First-principles data

formula & symmetry & theory & formation energy [eV per atom] \\
\hline
Ag2Cu4Ta2TeSe7 & Cm & r2SCAN+rVV10 & -0.50 \\
Al2MgS4 & Fd-3m & r²SCAN & -1.38 \\